Calculated properties

r²SCAN+rVV10 gives HgGaSbTe (R3m) a net magnetization of 0.00 μB/atom.

r²SCAN+rVV10 predicts that Cs3GdF6 (Ia-3) has a bulk modulus B0 of 28 GPa.

r2SCAN predicts that pyrite-type RhSe2 (Pa-3) has a formation energy of -0.46 eV/atom.

r2SCAN predicts that RbNaDy2O4 (P63/mmc) has a static permittivity εs in the screened Coulomb potential of a point charge of 13.7.

r²SCAN+rVV10 gives NaBiTiO4 (P21/c) a net magnetization of 0.00 μB/atom.

r2SCAN predicts that Ca2Pb3V3O12F (P63/m) (spin polarization neglected) has a G of 28.1 GPa and a Young's modulus E of 73.9 GPa.

r²SCAN+U gives CsVF3 (R-3m) a mean atomic volume of 17.2 A^3/atom.

r2SCAN gives SrLaNiSn (Pnma) (remark: the magnetic order is undecided) a net magnetization of 0.10 μB/atom.

HSE06 predicts that Zn3BN3 (P63/m) has a calculated band-gap energy of 2.24 eV.

r2SCAN predicts that Ba3Ta4O12 (I4/mmm) has a calculated band-gap energy of 0.00 eV.

a learned potential, on a structure that the potential relaxed and DFT didn't gives Sr2TaF9 (P-62m) a volume after relaxation with a machine-learning interatomic potential instead of DFT of 12.28 A^3/atom, a MLFF formation energy E_form of the MLFF-optimised structure without DFT re-optimisation of -3.809 eV/atom and a ML-potential decomposition energy (negative if stable, structure relaxed by the potential and not by DFT) of 68 meV atom⁻¹.

r2SCAN gives GaVO4 (I-4) an ε_STH − ε_VBM of 1.66 eV and a self-trapping energy EST of a hole of 0.73 eV.

r²SCAN+rVV10 gives MgTiTa2Mo2O12 (Cmmm) a mass density of 6.79 g/cm3, an atomization energy per atom of 6.66 eV/atom and an electronic DOS g(EF) of 0.087 per eV per atom.

r2SCAN gives the (110) surface of NiPd4 (I4/m) an E_surf of 1.88 J m-2.

r2SCAN gives MnPd3Cd2 (P2/m) a calculated band-gap energy of 0.00 eV.

r2SCAN gives Ba3Bi4O12 (Im-3m) a bulk modulus B0 of 122 GPa.

the study of adsorption in HSE06 (starting from r²SCAN's structures) gives the (10-12) surface of NiCuAl3 (P-3m1) a H adsorption energy (HSE06) of -0.26 eV.

r²SCAN+rVV10 predicts that the (013) facet of GeS2 (I212121) (remark: may be polar) has an E_surf of 0.40 J m-2.

r2SCAN predicts that the (100) facet of LaRhGe3 (Pm-3n) (different surface termination) has an E_surf of 0.93 J m-2.

r2SCAN gives La12ZrPd12Sn11 (Amm2) a mean atomic volume of 24.2 A^3/atom.

r2SCAN predicts that KSn2Ge3 (Cmcm) has a G of 22 GPa and a Young's modulus E of 55 GPa.

r²SCAN+U gives Ti5IrO12 (I41md) a net magnetization of 0.00 μB/atom.

r2SCAN predicts that the (102) facet of SrB2C2 (I4/mcm) has an E_surf of 1.21 J m-2.

r²SCAN+rVV10 gives Be3Zn5As4I4 (P1) a mass density of 4.88 g/cm3, a decomposition energy (negative if stable) of 44 meV atom⁻¹ and an atomization energy per atom of 2.72 eV/atom.

r²SCAN+rVV10 gives the (110) facet of ZnV2O6 (P42/mnm) an ionization potential (IP) of 7.51 eV.

r2SCAN gives KCuZrTeSe2 (P21/m) a mass density of 4.96 g/cm3, a decomposition energy (negative if stable) of -16 meV atom⁻¹ and an atomization energy per atom of 4.18 eV/atom.

r²SCANh gives LuB3C3 (P-62m) a net magnetization of 0.00 μB/atom.

HSE06 gives Sr4Bi6O19 (I23) a calculated Eg^dir of 1.47 eV.

r²SCAN+rVV10 gives RhPd3ZnIn3 (Fd-3m) a G of 30.8 GPa and a Young's modulus E of 86.7 GPa.

r²SCAN+rVV10 predicts that Sc2O2Se (P63/mmc) has a net magnetization of 0.00 μB/atom.

r²SCAN+rVV10 gives AcO (P3m1) a mean atomic volume of 22.7 A^3/atom.

r²SCAN+rVV10 gives Ba4Sr12LaAsS16 (P-1) a mass density of 3.97 g/cm3, a decomposition energy (negative if stable) of 26 meV atom⁻¹ and an atomization energy per atom of 5.03 eV/atom.